MACE-MPA-0 (machine-learned potential) gives tetragonal SnAg₂BeO₄ (I4̄) a lowest optical phonon at the zone centre (negative if imaginary) of 46.75 cm⁻¹.